Computed values

DFT-LDA predicts that HfSn4S4Se6 in P3m1, no. 156 has a volume of 23.2 Å3/atom.
mBEEF predicts that HfPdNi2Si4 in Pm (-1.2% uniaxial strain along [001]) has a density of states within about 0.2 eV of the Fermi energy of 0.395 states/eV per atom.
HSE gives Mg2Zn3S5 in I-4m2 a ρ of 3.205 g/cm^3, an average nearest-neighbor distance of 2.375 Å, a unit-cell edge length a of 3.894 Å, a c-axis lattice parameter of 27.68 Å and a mean distance d_avg of the 4 nearest atoms from the Zn site of 2.360 Å.
rev-vdW-DF2 predicts that CdClI in P-1, no. 2 has a volume of 30.5 Å3/atom.
HSE predicts that Zn6Hg2S6TeSe in Imm2, no. 44 has a computed lowest direct bandgap of 1.632 eV and a hole effective mass (harmonic mean over directions) of 0.329 m_0.
HSE12 gives Pd2PtCd2O8 in C2/m, no. 12 an absorption edge at α = 10 μm⁻¹ of 3.518 eV, a reflectance at 589 nm of 19.57 %, an index of refraction at 589 nm of 2.586, an optical extinction coefficient at a wavelength of 589 nm of 0.000, an index of refraction at 193 nm of 2.537 and an optical extinction coefficient at a wavelength of 193 nm of 1.699.
ωB97X gives Mg5ZnSe5Te in P3, no. 143 a computed Eg of 7.61 eV.
PET-MAD-S 1.6 (machine-learned potential) gives Ni3ZnO7 in R-3, no. 148 an incompressibility of 113 GPa.
rev-vdW-DF2 predicts that C16H4F10N4 in P-1, no. 2 (at 1 GPa) (remark: doubtful) has a hole effective mass (harmonic mean over directions) of 2.552 m_0.
BEEF-vdW predicts that Sc4Bi3S in Cmmm, no. 65 has a density of states within about 0.2 eV of the Fermi energy of 0.475 states/eV per atom.
DFT-LDA predicts that Sr4Ga6O12S in I-43m, no. 217 has a computed Eg of 2.38 eV.
r²SCAN gives InCoS2 in R-3m, no. 166 an incompressibility of 74 GPa.
optPBE-vdW gives Zn4SeSTe2 in Aem2, no. 39 a computed lowest direct bandgap of 0.992 eV.
mBJ predicts that Bi3NbO7 in C2221 (+1.6% biaxial strain in the (010) plane) has a computed Eg of 2.44 eV.
PET-OMAD-S (machine-learned potential) gives InGa3Sb2As2 in P3m1, no. 156 a lowest optical phonon frequency at Γ (imaginary shown as negative) of 30.51 cm⁻¹.
HSE predicts that Na2PtC6N6 in P-31m, no. 162 (+1.5% biaxial strain parallel to (0001), zero out-of-plane strain) has a computed lowest direct bandgap of 7.252 eV, an elastic strain energy of 0.524 meV per atom and an average in-plane stress (tensile positive) of 0.565 GPa.
r²SCAN gives LaYNi4Ga2 in P-6m2, no. 187 (under biaxial strain of +2.4% in the (0001) plane) a density of states within about 0.2 eV of the Fermi energy of 0.589 states/eV per atom, an elastic strain energy of 11.76 meV per atom and an average in-plane stress (tensile positive) of 4.625 GPa.
GGA-PBEsol gives SiP2O7 (silicon pyrophosphate) in P63/m, no. 176 (under biaxial strain of -2% in the (0001) plane) a computed Eg of 6.13 eV.
r²SCAN-L gives AlSiO3 in P-31m, no. 162 (under biaxial strain of +0.5% in the (0001) plane) a hole effective mass (harmonic mean over directions) of 0.915 m_0, an elastic strain energy of 0.489 meV per atom and an average in-plane stress (tensile positive) of 2.141 GPa.
r²SCAN predicts that a sheet of SnS2 (tin disulfide) (+1.2% in-plane biaxial strain) has a lowest optical phonon frequency at Γ (imaginary shown as negative) of 197.5 cm⁻¹.
r²SCAN predicts that Cr2GaC MAX phase in P63/mmc (-3% biaxial strain in the (0001) plane) has a volume of 10.5 Å3/atom.
PBEsol+DMFT gives VCrMnGe in F-43m (-2.4% uniaxial strain along [110]) a largest local d moment surviving at long times in the paramagnet of 0.699 μB, a largest unscreened (instantaneous) d-shell local moment of 2.069 μB and a quasiparticle mass renormalisation of 1.692.
EAM (force field) predicts that CoCu5Pd3 in Imm2 (at 10 GPa) has a volume of 12.0 Å3/atom.
GGA-PBEsol gives Al2B4SbAs5 in Cm, no. 8 a computed Eg of 0.00 eV.